crystal; symmetry; case; functional; remark; result
the gas-phase reaction BiH2(NHMe) → BiH2 + NHMe; -; -; r²SCAN-D4//PBE0-D3(BJ); not checked against measurements; DH_298 (bond dissociation enthalpy) 170.4 kJ/mol
bare W(110); -; "surface W atom (bonded to 10 W, and to F of the adsorbate; 0.1 Å above the adsorbate-free surface's top heavy atom; one of 3 alike) beside intact adsorbed HfF4, coverage 0.88 per nm²"; r²SCAN ΔSCF on r²SCAN+rVV10 geometries; its lab check passed, but had no case like this; "tungsten 4f7/2 electron binding energy below the Fermi level after calibration against a single experimental peak 31.51 eV; tungsten 4f7/2 core-electron binding energy shift (ΔCEBE) from the same level in the substrate 0.12 eV; initial-state part of BE(W 4f7/2) − BE(substrate W 4f7/2) 0.29 eV; ΔBE_final(W 4f7/2) vs. substrate peak -0.17 eV"
hexagonal germanium dioxide; -; Ti_i; HSE06 hybrid DFT; "a lower state may be missing; this method missed its lab check on levels"; "0–0 transition energy for hole capture starting from charge state +1 3.49 eV; structural relaxation energy after a defect of charge +1 captures a hole 1.11 eV; mean phonon energy ħω for hole capture at q = +1 81 meV; lower-bound estimate of the Huang–Rhys parameter S for hole trapping in charge state +1 13.8; classical hole capture barrier (q = +1) 1.27 eV; emission peak energy for radiative hole capture in charge state +1 2.38 eV"
MgSiO3 (amorphous); -; reaction Si-O + NH3 → Si-NH2 + H-O of one molecule with one Si-O bond, for one representative 1.63 Å Si–O bond, attacked Si coordinated by 4 O, leaving O by 2 Si, Si–O–Si angle 125°; rev-vdW-DF2 on r²SCAN+rVV10 geometries; "barely checked against measurements; a learned potential made the glass; other bonds change too; probably about 0.2 eV too low, to judge by coupled cluster on molecules; the search is unsure in glasses with a metal"; transition-state energy relative to the gas-phase molecule and pristine glass 2.85 eV
Y2BiO2; I4/mmm; r2SCAN structure; PBEsol + Boltzmann transport with a constant relaxation time; "the same calculation in r2SCAN missed its lab check on Hall coefficients for a constant mean free path; may not be converged; so anisotropic that a polycrystal's value can lie far from the mean; numerically unsure, as it hardly conducts in one direction"; "ordinary Hall coefficient for B ∥ a and ω_cτ ≪ 1 at 295 K (R_H < 0 for electrons) -1.65 ×10⁻¹⁰ m³/C; ordinary weak-field Hall coefficient at 295 K with the field along the c axis (negative for electron-like carriers) 0.665 ×10⁻¹⁰ m³/C; direction-averaged ordinary low-field Hall coefficient R_H at 295 K (negative for electrons) -0.875 ×10⁻¹⁰ m³/C"
hexagonal gallium nitride; -; As_N; r2SCAN meta-GGA; -; "nearest-neighbour As–Ga distance, charge state +2 2.27 angstrom; Δr(As) from the lattice site, q = +2 0.10 angstrom; nearest-neighbour As–Ga distance, charge state +1 2.26 angstrom; Δr(As) from the lattice site, q = +1 0.08 angstrom; nearest-neighbour As–Ga distance, charge state 0 2.23 angstrom; Δr(As) from the lattice site, q = 0 0.04 angstrom"
amorphous InGaZnO4; -; "O atom (bonded to 2 In and 1 Ga; 2.53 Å from the defect) at an O vacancy holding two H (charge +2; as one H on metal and a hydroxyl; the missing O was bonded to 2 Ga and 1 Zn; nearest metals Ga at 1.8 Å, Ga at 1.9 Å, Zn at 2.5 Å, Zn at 3.9 Å and Ga at 3.9 Å)"; HSE06 on r²SCAN geometries; "such values missed their lab check; a learned potential made the glass"; ¹⁷O quadrupolar coupling constant C_Q 4.58 MHz
reaction Ta((CH3)3CN)(N(CH3)2)3(NH)* + H* → Ta((CH3)3CN)(N(CH3)2)2(NH)* + HN(CH3)2* on N-terminated ε-TaN(10-11); -; -; RPBE//rev-vdW-DF2; this method puts whole depositions too far uphill; reaction energy E_rxn, non-interacting separate adsorbates -1.05 eV
exchange reaction MoO2Br2(g) + SiH3N(CH3)2(g) → MoO2(N(CH3)2)Br(g) + SiH3Br(g); -; -; PBE0-D3(BJ)//ωB97X-D3(BJ); not checked against measurements; enthalpic barrier at 298 K from infinitely separated reactants along the singlet reaction path 20.8 kJ/mol
amorphous In-Ga oxide (In:Ga = 3:1); -; "In atom (neighbours O at 2.02, 2.11, 2.11 and 2.19 Å; nearest metal Ga at 3.07 Å; 2.5 Å from the defect) at an O vacancy (charge +2; the missing O was bonded to 3 In; nearest metals In at 2.3 Å, In at 2.5 Å, In at 2.6 Å, In at 2.6 Å and Ga at 3.5 Å)"; r²SCAN ΔSCF; "not checked against measurements; a learned potential made the glass; without the cell's charged background, about 0.2 eV higher per unit of positive charge"; In 3d core-level binding energy shift relative to the In average in the defect-free film 0.30 eV
reaction AlH(CH3CH(CH3)O)* → Al(CH3CH(CH3)O)* + H* on Al-terminated Al3Ti(110); -; -; RPBE//rev-vdW-DF2; -; activation barrier relative to the adsorbed reactant 0.68 eV
gas-phase proton-transfer reaction SiH2Cl2 + CH3OH → SiH2ClOCH3 + HCl; -; -; transition-state theory with Eckart tunneling on ωB97M-V//ωB97X-D3(BJ); "this method missed its lab check on rates; part of the path wasn't followed, so the barrier may be higher"; "log10 k_HPL at 100 °C (k in cm³/molecule/s) -19.7; log10 k_HPL at 200 °C (k in cm³/molecule/s) -18.5; log10 k_HPL at 300 °C (k in cm³/molecule/s) -17.7; log10 k_HPL at 400 °C (k in cm³/molecule/s) -17.2"
amorphous InGaZnO_x (In/Ga/Zn molar ratio 5/1/3); -; O atom (bonded to 2 In and 1 Ga at 1.82 to 2.20 Å), quenched, defect-free, sample ID 2; LAK on r²SCAN geometries; "such values missed their lab check; a learned potential made the glass; the sign means little, as η is near 1"; ¹⁷O quadrupolar coupling constant C_Q -4.30 MHz
Si(100) 2×1 with both atoms of every dimer bearing one H; -; etch step (*Si)2(*SiH)SiH + CF2(g) → (*Si)(*SiH)SiH-CF2-*Si (CF2 inserting into the Si-Si back bond), 1.18 nm² supercell; transition-state theory on RPBE//r²SCAN+rVV10; r2SCAN+rVV10 missed its lab check on barriers; "log10 of the rate per vacant site in s⁻¹ for barrier crossing from the gas phase, 1 Torr and 25 °C -11.3; log10 of the rate per vacant site in s⁻¹ for barrier crossing from the gas phase, 1 Torr and 250 °C -6.0; log10 of the rate per vacant site in s⁻¹ for barrier crossing from the gas phase, 1 Torr and 600 °C -3.1"
amorphous In-Ga oxide (In:Ga = 1:1); -; "O atom (bonded to 2 In and 1 Ga; 3.00 Å from the defect) at an O vacancy holding one H (charge +1; as H on metal; the missing O was bonded to 2 In and 2 Ga; nearest metals In at 2.2 Å, Ga at 2.4 Å, Ga at 2.4 Å, In at 2.8 Å and Ga at 3.4 Å)"; r2SCAN meta-GGA; "such values missed their lab check; a learned potential made the glass"; "¹⁷O quadrupolar coupling constant C_Q 5.98 MHz; η (EFG) 0.73"
clean Pt(111) surface; -; "reaction [C2H3O2]* + HfCl4 → Cl* + [C2H3O2]HfCl3* at a full inhibitor layer of acetic acid (bound by AcOH → C2H3O2* + ½ H2; 7.2 per nm²), A = 1.67 nm², P = 10 Pa"; transition-state theory on rev-vdW-DF2//r²SCAN+rVV10; "not checked against measurements; an inhibitor lifts off the surface, over an unknown barrier; an unconfirmed saddle; includes a rearrangement of the surface; with estimated vibrations"; "log10(k_rev/s⁻¹) at 250 °C 2.9; log10 of the forward rate per site in s⁻¹ at 250 °C, ignoring the reverse reaction 3.5"